Computed values

CHGNet 0.3.0 (machine-learned potential) run on WSSe, freestanding sheet, +1.5% biaxial strain in its plane (remark: without LO-TO splitting) finished: maximum zone-center phonon frequency (no LO-TO splitting) = 361 cm-1